First-principles data

With r²SCAN, we obtain for a Zn atom (bonded to 4 O; 3.45 Å from the defect) at interstitial H (charge -1; as a hydroxyl; nearest metals Zn at 2.5 Å, Ga at 2.5 Å, In at 2.6 Å, In at 2.7 Å and Zn at 3.0 Å) in amorphous InGaZnO4 of low density (5.24 g/cm³) (remark: such values missed their lab check; a learned potential made the glass; metals trap two of the electrons, and in HSE06 such forms are almost never as stable as charge +1; includes a lasting rearrangement of the glass) a zinc-67 quadrupolar coupling C_Q of 10.1 MHz and an EFG tensor asymmetry of 0.59. Calculations on a Zn atom (bonded to 4 O; 3.30 Å from the defect) at interstitial H (charge -1; as a hydroxyl; nearest metals Zn at 2.4 Å, Zn at 2.5 Å, Zn at 2.6 Å, Zn at 2.6 Å and Zn at 2.7 Å) in amorphous InZnO_x (In/Zn = 1/3) with r²SCAN (remark: such values missed their lab check; a learned potential made the glass; it may ionize in a larger cell; metals trap two of the electrons, and in HSE06 such forms are almost never as stable as charge +1) yield a zinc-67 quadrupolar coupling C_Q of 21.1 MHz and an EFG tensor asymmetry of 0.29. Calculations on a Zn atom (bonded to 4 O at 1.92 to 2.09 Å) in amorphous 1:1:2 indium-gallium-zinc oxide (quenched, defect-free, sample ID 3) with LAK on r2SCAN geometries (remark: such values missed their lab check; a learned potential made the glass) yield a zinc-67 quadrupolar coupling C_Q of 28.6 MHz. Calculations on a Zn atom (bonded to 4 O; 3.68 Å from the defect) at an O vacancy (charge 0; the missing O was bonded to 2 In and 1 Ga; nearest metals Ga at 1.6 Å, In at 1.7 Å, In at 2.2 Å, Zn at 2.7 Å and Ga at 2.7 Å) in amorphous 1:3:2 indium-gallium-zinc oxide with LAK on r2SCAN geometries (remark: such values missed their lab check; a learned potential made the glass) yield a zinc-67 quadrupolar coupling C_Q of -16.7 MHz. With LAK on r2SCAN geometries, we obtain for a Zn atom (bonded to 4 O at 1.95 to 2.26 Å) in amorphous InZnO_x (In/Zn = 1/2) (quenched, defect-free, sample ID 2) (remark: such values missed their lab check; a learned potential made the glass) a zinc-67 quadrupolar coupling C_Q of 31.4 MHz. With LAK on r2SCAN geometries, we obtain for a Zn atom (bonded to 4 O; 3.54 Å from the defect) at an O vacancy holding two H (charge +2; as one H on metal and a hydroxyl; the missing O was bonded to 2 Ga and 1 Zn; nearest metals Ga at 1.7 Å, Ga at 2.1 Å, Zn at 2.2 Å, Zn at 3.3 Å and Zn at 3.5 Å) in amorphous GaZnO_x (Ga/Zn = 1/1) (remark: such values missed their lab check; a learned potential made the glass) a zinc-67 quadrupolar coupling C_Q of -27.0 MHz. Calculations on a Zn atom (bonded to 4 O; 3.66 Å from the defect) at an O vacancy (charge 0; the missing O was bonded to 1 Ga and 3 Zn; nearest metals Zn at 1.3 Å, Zn at 1.6 Å, Zn at 1.8 Å, Ga at 2.3 Å and Zn at 3.3 Å) in amorphous GaZnO_x (Ga/Zn = 1/5) with r²SCAN (remark: such values missed their lab check; a learned potential made the glass) yield a zinc-67 quadrupolar coupling C_Q of 21.2 MHz and an EFG tensor asymmetry of 0.41. With r²SCAN, we obtain for a Zn atom (bonded to 4 O at 1.92 to 2.04 Å) in amorphous In-Zn oxide (In:Zn = 1:1) (defect-free, quenched sample 2) (remark: such values missed their lab check; a learned potential made the glass) a zinc-67 quadrupolar coupling C_Q of 21.3 MHz and an EFG tensor asymmetry of 0.31.